Simulation summary

formula	symmetry	system	theory	remark	result
amorphous InGaZnO4 quenched at 3 K/ps	-	O atom (bonded to 1 In and 3 Zn; 2.89 Å from the defect) at an O vacancy holding one H (charge -1; as H on metal; the missing O was bonded to 1 Ga and 3 Zn; nearest metals Zn at 2.0 Å, Ga at 2.0 Å, In at 2.1 Å, Zn at 2.8 Å and Ga at 2.9 Å)	HSE06 on r2SCAN geometries	such values missed their lab check; a learned potential made the glass; metals trap two of the electrons, and in HSE06 such forms are almost never as stable as charge +1	¹⁷O quadrupole coupling C_Q (eQV_zz/h) 1.51 MHz
HfF4(100) with one added HfF4 unit	-	reaction Hf* + 4 F* + 4 HCl(g) → HfCl4(g) + 4 HF(g) at the added Hf atom (originally bonded to 6 F), 1.52 nm² cell	r2SCAN+rVV10	this method missed its lab check on which materials etch	overall energy of reaction per atom etched 2.88 eV
cubic NbC	Fm-3m, No. 225	aluminum diffusion via vacancies, on the C sublattice, in a pair with one C vacancy	HSE06 on r2SCAN geometries	not checked against measurements; a hybrid on so coarse a k-mesh is unreliable in a metal; activation energies built on it missed their lab check	3D migration barrier 1.86 eV
bond scission of adsorbed SiH3Cl that gives SiH3* and Cl* on molybdenum (110)	-	-	optB88-vdW//rev-vdW-DF2	the same calculation in rev-vdW-DF2 missed its lab check; it probably has a faster way to split; the saddle is mainly another motion than the bond's breaking	activation energy from the adsorbed reactant 0.32 eV; transition-state energy referenced to the vapour-phase reactant -2.01 eV
gaseous (cyclopentadienyl)tris(dimethylamido)zirconium (ZrCp(NMe2)3)	-	C atom (bonded to H, 2 C and Zr; one of 5 alike), isolated gas-phase molecule	r2SCAN on r2SCAN+rVV10 geometries	-	Bader charge on C in the ground state -0.18 e; q_Bader(C) with the core hole (hole charge included) -1.26 e; highest minus lowest initial-state C 1s core-level shift (CLS) among like atoms 0.06 eV
polar orthorhombic HfO2	Pca2_1, No. 29	interstitial oxygen, charge +1, spin 1/2, about C1 symmetry, nucleus: Hf with 8 O at 2.04 to 2.30 Å, 2.19 Å from the atom with the most spin	HSE06 hybrid DFT	this charge is never the stable one; the electron may be partly the host's own; the isotropic part lacks core polarization	smallest-magnitude principal value of the ¹⁷⁷Hf hyperfine tensor -8.24 MHz; ¹⁷⁷Hf HFC principal value Aii (second largest in magnitude) -8.81 MHz; largest-magnitude principal value of the ¹⁷⁷Hf hyperfine tensor -9.44 MHz
2H-MoS2	-	nitrogen–hydrogen defect pair (N_S–H_i), 2H polytype, at the measured lattice, charge 0, C3v symmetry, local vibrational mode: the 4th highest of 5, 2-fold degenerate	r2SCAN meta-GGA	-	mode kinetic energy fraction on the defect N 0.78; mode kinetic energy fraction on the defect H 0.10; fraction of the mode's kinetic energy on a Mo atom 2.09 Å from the defect's N atom (largest fraction among 3 such atoms) 0.04; mode KE fraction on one Mo at 2.09 Å from defect N (2nd highest of 3 values) 0.04; kinetic energy fraction of the mode localised on the 3rd largest contributor of the 3 Mo neighbours at 2.09 Å from the defect N 0.04
non-crystalline Al2O3 carrying 7.2 OH per nm² of surface	-	surface O atom (bonded to H and 2 Al; donating an H bond to O; 2.5 Å below the adsorbate-free surface's top heavy atom) beside intact adsorbed TiBr4, surface coverage 0.90 nm⁻²	r2SCAN on r2SCAN+rVV10 geometries	one small patch, and a learned potential made the glass; the surface is metastable, as it has a lower form; partly dissociated, with a bond stretched by over 18%; a bond of the surface opens	Bader charge on O in the ground state -1.57 e; q_Bader(O) with the core hole (hole charge included) -0.92 e
reaction Ru(CO)4* → Ru(CO)3* + CO* on Al-terminated RuAl(100) precovered with 3.7 C2H5 per nm²	-	surface cell area 1.07 nm²	rev-vdW-DF2	this method missed its lab check on clean surfaces' barriers; the layer rearranges into a higher form than its reference, and a lower one may exist	transition-state energy referenced to the vapour-phase reactant -2.25 eV; transition-state energy relative to that on the clean surface, both referenced to the gas phase 0.80 eV
pseudomorphic Re overlayer on Cu(111)	-	-	r2SCAN+rVV10	this method missed its lab check on wetting	energy per atom to add ML 1, referenced to strain-free bulk metal (negative if wetting) 1.18 eV; ΔE per atom for adding monolayer 2 from unstrained bulk metal 0.75 eV; ΔE per atom for adding monolayer 3 from unstrained bulk metal 0.72 eV; change in surface free energy from the first ML at 0 K, with the metal chemical potential set to the bulk metal 3.45 J m-2; Eb per atom at 1 ML vs. free atoms (positive = bound) 6.78 eV; energy per film atom to move the first monolayer from on top of the substrate to just below its top layer 0.02 eV
amorphous indium-gallium oxide (1:1 In:Ga)	-	O atom (bonded to 1 In and 2 Ga; 2.70 Å from the defect) at interstitial H (charge -1; as H on metal; nearest metals Ga at 1.8 Å, In at 2.0 Å, In at 2.7 Å, In at 3.1 Å and In at 3.4 Å)	r2SCAN meta-GGA	not checked against measurements; a learned potential made the glass; usually not the lowest form at this charge; includes a lasting rearrangement of the glass; without the cell's charged background, about 0.2 eV higher per unit of positive charge; with the core hole its sign may differ	O 1s XPS binding energy shift (initial-state approximation) referenced to the mean of all O sites in the defect-free film 0.10 eV; initial-state ΔBE(O 1s) vs. the same atom without the defect -0.06 eV
tetragonal WSi2(112) slab with one atom of its terminating Si plane replaced by B	-	B does not stay on-site when relaxed	BEEF-vdW on rescaled rev-vdW-DF2 geometries	the same calculation in rev-vdW-DF2 missed its lab check on pure metals	energy change on replacing one silicon atom with boron drawn from gaseous BH3 less 3/2 H2, the removed atom going to solid silicon -0.30 eV; energy of segregation from the corresponding site 4.4 Å deep to this site (negative if favorable) -1.10 eV
gaseous Ge(SMe)4	-	name: tetrakis(methanethiolato)germane	r2SCAN-D4//ωB97X-D3(BJ)	not checked against measurements	IE_v 8.06 eV; AIE 7.87 eV; EA (adiabatic) 0.75 eV; anion VDE 1.98 eV
gas-phase reaction AsEt2 → AsEt + Et	-	-	a collision-limit estimate on ωB97M-V//PBE0-D3(BJ)	not checked against measurements	log10(k∞,max/s⁻¹) at 200 °C -6.6; log10(k∞,max/s⁻¹) at 300 °C -2.0; log10(k∞,max/s⁻¹) at 400 °C 1.3
diamond cubic Si	Fd-3m	Mn on Si's site, charge -2, spin 5/2, about Td symmetry, nucleus: Si with 4 Si at 2.35 to 2.36 Å, 7.71 Å from the atom with the most spin, mean of 12 alike	DD-PBE0 on HSE06 geometries	the isotropic part lacks core polarization	Si-29 contact hyperfine constant -0.82 MHz; A_dip(²⁹Si) (A∥ = A_iso + 2A_dip) -0.15 MHz
P substituting for Al at the coincidence interface of Al3Sc(111) with two sheets of graphene	-	one solute atom per 0.87 nm², matched at 3:16 surface cells, rotated by 30°, graphene strained by 1.8% and 1.8%	RPBE+D4	not checked against measurements; an idealized interface, with no sites tried inside the graphene	segregation energy at the most stable site, relative to a substitutional site in bulk Al3Sc (negative = favorable segregation) -1.09 eV
the aqueous cleavage of the Si-N bond of Si(OH)2-NH in the ring Si(OH)2NH(SiH2NH)2 (a cluster model of silicon nitride) by H3PO4	-	3 further explicit waters, etchant at 1 mol/L, associative path	PBE0-D3(BJ)/SMD//B3LYP-D4	this method missed its lab check; ωB97M-V's Si-N barriers are far below those from measured etch rates	Gibbs free energy of activation ΔG‡ at 25 °C for the greatest climb from the reactants or any previously reached minimum 27.3 kJ mol⁻¹; log10 of the pseudo-first-order Eyring rate constant per bond in s⁻¹ at 25 °C and 1 mol/L etchant 8.0
wurtzite AlN	P6_3mc, No. 186	oxygen interstitial, at the global minimum of its migration energy profile	r2SCAN meta-GGA	not checked against measurements	minimum principal component of the elastic dipole tensor for q = 0 (positive = expansive) 7.2 eV; P2 (q = 0), elastic dipole tensor eigenvalue with P1 ≤ P2 ≤ P3 (positive for expansion) 11.7 eV; maximum eigenvalue of the elastic dipole tensor Pij for q = 0 (positive = expansive) 17.2 eV
one Y atom on free-standing graphene with a single C vacancy whose 3 rim atoms are replaced by N	-	where it lands	r2SCAN+rVV10	-	electrons lost by Y according to Bader charge analysis 1.51 e; Hirshfeld spin population of Y, N↑ − N↓ 0.70 μ_B; total magnetic moment 0.94 μ_B; d_min(Y–N) 2.17 Å
first transition state in the aqueous cleavage of the Ge-O bond of Ge(OH)3-OSi(OH)3 (a cluster model of SiGe's oxide) by HF	-	3 further explicit waters, etchant at 1 mol/L, associative path; at this point: Ge-F forms	ωB97M-V/SMD//B3LYP-D4	-	Wiberg bond index (WBI) for the Ge-O bond to the departing group 0.69; IAO atomic charge at the Ge centre 1.78 e; intrinsic atomic orbital (IAO) charge of the departing oxygen -0.98 e; Wiberg index of the developing Ge···F bond 0.16
Ti(NMe2)4 adsorbed on bare InP(110)	-	adsorbed without dissociation, 0.68/nm²	rev-vdW-DF2//r2SCAN+rVV10	the same calculation in r2SCAN+rVV10 missed its lab check	adsorbate binding energy Eb (more negative = stronger binding) -1.20 eV
outward diffusion of C at the Ir(100) surface	-	1.7 C atoms/nm², from its most stable site 2.15 to 4.3 Å deep to that up to 2.15 Å deep	BEEF-vdW on rescaled rev-vdW-DF2 geometries	the real surface reconstructs, unlike this one	Ea (overall, without ZPE) 1.76 eV
gas-phase ion-pair formation e⁻ + GeHEt3 → GeEt3⁺ + H⁻ + e⁻	-	-	B2GP-PLYP-D3(BJ)//ωB97X-D3(BJ)	not checked against measurements	minimum energy thermochemically required for the reaction at 0 K 9.07 eV
transfer of one N(CH3)2 ligand from adsorbed Al(N(CH3)2)2 to the Al/Sc-terminated Al3Sc(111) surface to leave adsorbed Al(N(CH3)2)	-	-	rev-vdW-DF2	this method missed its lab check	activation energy from the adsorbed reactant 0.73 eV